Calculated properties

With transition-state theory on optB88-vdW//r2SCAN+rVV10, we obtain for the reaction O-H* + Ru(PhEt)(Et-chd) → O-Ru(Et-chd)(PhEt·H)* (Ru(PhEt)(Et-chd) = (1-ethyl-1,4-cyclohexadiene)(ethylbenzene)ruthenium) on β-Si$_{3}$N$_{4}$(0001) surface with OH and NH densities of 6.0 and 6.0 nm⁻², respectively (supercell area 1.50 nm², p$_{gas}$ = 10 Pa) (remark: r2SCAN+rVV10 missed its lab check on sticking probabilities; a lower path may exist; the product can fall back, so it assumes a further step that takes 1 s; the slab has a lower form; with estimated vibrations) a log10 of the site-normalized net reaction rate in s⁻¹ at 150 °C, with competing channels neglected of -12.8, a log10 of the site-normalized net reaction rate in s⁻¹ at 250 °C, with competing channels neglected of -13.5, a log10 of the site-normalized net reaction rate in s⁻¹ at 350 °C, with competing channels neglected of -13.9 and a log10 of the site-normalized net reaction rate in s⁻¹ at 450 °C, with competing channels neglected of -14.2. With PBEsol + dilute-defect thermodynamics, we obtain for Pt2Si (I4/mmm) (0.2 at.% excess Pt) (remark: the same calculation in r2SCAN missed its lab check on diffusion in compounds) a Q$_{eff}$ (Pt vacancy, ∥ c, 300 °C), formation plus migration of 3.78 eV and an effective diffusion activation energy, interstitial Pt, c direction, 300 °C, including formation and migration contributions of 2.89 eV. Calculations on CHCO(ads) → CHC(ads) + O(ads) on Rh(111) at an O precoverage of 6.0 nm⁻² (slab cell with a surface area of 1.01 nm²) with RPBE//rev-vdW-DF2 (remark: not checked against measurements) yield a ΔE$_{rxn}$ (species adsorbed separately) of 1.42 eV. With LAK on r2SCAN geometries, we obtain for a Zn atom (bonded to 4 O at 1.90 to 2.08 Å) in amorphous indium-zinc oxide (1:2 In:Zn) (defect-free quenched configuration #2) (remark: such values missed their lab check; a learned potential made the glass) a ⁶⁷Zn NMR quadrupolar coupling parameter C_Q of 23.9 MHz.